DFT results

We ran harmonic transition-state theory on RPBE//rev-vdW-DF2 on the reaction Cu(acac)2* → Cu(CH3C(O)CHC(CH2)O)(acac)* + H* on Al-terminated θ-CuAl2(001) precovered with 3.8 CH3 per nm² (1.83 nm² cell, acac: acetylacetonate) (remark: the surface itself rearranges; the search may have missed a lower arrangement of the layer; may be too fast, as any rise to the separated fragments isn't counted) and found that its log10 of the probability of reaction per impinging gas molecule at 300 °C, provided the layer does not block it is -7.6. When the reaction Rh(acac)(cod)* → Rh(CH3C(O)CHC(CH2)O)(cod)* + H* on Rh(111) precovered with 10.2 Si per nm² (1.57 nm² cell, acac: acetylacetonate, cod: 1,5-cyclooctadiene) is calculated with harmonic transition-state theory on r²SCAN+rVV10//rev-vdW-DF2 (remark: the same calculation in rev-vdW-DF2 missed its lab check on clean surfaces' barriers; the barrier may be far too high, as the path may not begin at the reactant's lowest pose; only an estimate, as no saddle converged; the slab's lower magnetic state isn't used; may be too fast, as any rise to the separated fragments isn't counted), the log10 of the fraction of gas-phase collisions with the surface that lead to reaction at 300 °C is 0.0. We ran harmonic transition-state theory on optB88-vdW//rev-vdW-DF2 on the reaction NH3* → NH2* + H* on Ru(0001) precovered with 1.3 dmpd per nm² (1.59 nm² cell, dmpd: 2,4-dimethylpentadienyl) (remark: the same calculation in rev-vdW-DF2 missed its lab check on clean surfaces' barriers; any barrier to entering the layer is left out) and found that its log10 of the probability of reaction per impinging gas molecule at 300 °C, provided the layer does not block it is -3.9. We ran harmonic transition-state theory on RPBE//rev-vdW-DF2 on the dissociation of MoO<sub>2</sub>Cl<sub>2</sub>* into MoO<sub>2</sub>Cl* and Cl* on the Si-terminated (112) surface of tetragonal MoSi<sub>2</sub> precovered with 8.1 Cl atoms/nm² (1.24 nm² cell) (remark: the layer has a lower arrangement that the search missed; the surface itself rearranges; the layer rearranges into a higher form than its reference, and a lower one may exist; may include a further rebuilding of the surface; no saddle was found on the path; may be too fast, as any rise to the separated fragments isn't counted) and found that its log10 of the probability of reaction per impinging gas molecule at 300 °C, provided the layer does not block it is -25.9. When the decomposition of adsorbed Mo(C<sub>6</sub>H<sub>6</sub>)<sub>2</sub> to adsorbed Mo(C<sub>6</sub>H<sub>6</sub>) and C<sub>6</sub>H<sub>6</sub> over the molybdenum (110) surface with 1.1 preadsorbed C<sub>6</sub>H<sub>6</sub> per square nanometer (1.75 nm² cell) is calculated with harmonic transition-state theory on RPBE//rev-vdW-DF2 (remark: the barrier may be too high, as the path starts above the reactants' lowest state; a lower path, on which other bonds change too, may exist; the path may rise further; any barrier to entering the layer is left out; only an estimate, as no saddle converged; may be too fast, as any rise to the separated fragments isn't counted), the log10 of the probability of reaction per impinging gas molecule at 300 °C, provided the layer does not block it is -19.4. When the reaction Ni(iPr-amd)2* → Ni(iPr-amd)* + iPr-amd* on Al/Ni-terminated NiAl(110) precovered with 0.6 iPr-amd per nm² (1.64 nm² cell, iPr-amd: N,N'-diisopropylacetamidinate) is calculated with harmonic transition-state theory on RPBE//rev-vdW-DF2 (remark: the barrier may be far too high, as the top wasn't joined to the reactant; any barrier to entering the layer is left out; no saddle, as the path falls straight to the products; may be too fast, as any rise to the separated fragments isn't counted), the log10 of the probability of reaction per impinging gas molecule at 300 °C, provided the layer does not block it is -37.8. When the reaction Co(CO)3(NO)* → Co(CO)3* + NO* on Co/Si-terminated CoSi(100) precovered with 6.8 Cl per nm² (1.17 nm² cell) is calculated with harmonic transition-state theory on RPBE//rev-vdW-DF2 (remark: the surface itself rearranges; the layer rearranges into a higher form than its reference, and a lower one may exist; may be too fast, as any rise to the separated fragments isn't counted), the log10 of the probability of reaction per impinging gas molecule at 300 °C, provided the layer does not block it is -29.7. We ran harmonic transition-state theory on RPBE//rev-vdW-DF2 on the reaction (CH3)2NNH2* → N(CH3)2* + NH2* on Ir(111) precovered with 9.7 F per nm² (1.03 nm² cell) (remark: the barrier may be too low, as DFT didn't follow the whole path; any barrier to entering the layer is left out) and found that its log10 of the probability of reaction per impinging gas molecule at 300 °C, provided the layer does not block it is 0.0. When the loss of one H atom from adsorbed SiH<sub>2</sub>I<sub>2</sub> to the Cu(111) surface, leaving SiHI<sub>2</sub>* and H* is calculated with harmonic transition-state theory on RPBE//rev-vdW-DF2 (remark: the barrier may be far too high, as the path may not begin at the reactant's lowest pose; it probably has a faster way to split; only an estimate, as no saddle converged; a reactant or product has no intact minimum), the log10 of the fraction of gas-phase collisions with the surface that lead to reaction at 300 °C is -3.0. When the reaction Ru(acac)2(CO)2* → Ru(CH3C(O)CC(CH3)O)(acac)(CO)2* + H* on Al-terminated RuAl(100) precovered with 1.9 acac per nm² (1.61 nm² cell, acac: acetylacetonate) is calculated with harmonic transition-state theory on RPBE//rev-vdW-DF2 (remark: the barrier may be too high, as the path starts above the reactants' lowest state; any barrier to entering the layer is left out; may be too fast, as any rise to the separated fragments isn't counted), the log10 of the probability of reaction per impinging gas molecule at 300 °C, provided the layer does not block it is -23.8. We ran harmonic transition-state theory on rev-vdW-DF2 on the reaction CO2* → CO* + O* on Si-terminated CoSi2(111) precovered with 3.6 CO per nm² (1.12 nm² cell) (remark: this method missed its lab check on clean surfaces' barriers; any barrier to entering the layer is left out) and found that its log10 of the probability of reaction per impinging gas molecule at 300 °C, provided the layer does not block it is -2.8.